When an O atom (bonded to 2 In and 1 Ga; 3.52 Å from the defect) at an O vacancy holding two H (charge 0; as two H on metals; the missing O was bonded to 2 In and 2 Ga; nearest metals Ga at 2.1 Å, In at 2.1 Å, Ga at 2.2 Å, In at 2.5 Å and Ga at 3.3 Å) in amorphous In-Ga oxide (In:Ga = 3:1) is calculated with DFT (r2SCAN) (remark: not checked against measurements; a learned potential made the glass; with the core hole its sign may differ), the initial-state contribution to the O 1s binding energy shift from the average over O atoms in the defect-free film is -0.38 eV and the initial-state ΔBE(O 1s) vs. the same atom without the defect is 0.10 eV.

We ran ωB97M-V//PBE0-D3(BJ) on the gas-phase reaction V(NHMe)4 → VH(NHMe)3 + HN=CH2 (remark: not checked against measurements) and found that its reaction enthalpy ΔH_r at T = 298 K is 196.2 kJ/mol, its G(products) − G(reactants) at 298 K and 1 bar is 140 kJ/mol, its G(products) − G(reactants) at 500 K and 1 bar is 102 kJ/mol and its G(products) − G(reactants) at 700 K and 1 bar is 65 kJ/mol.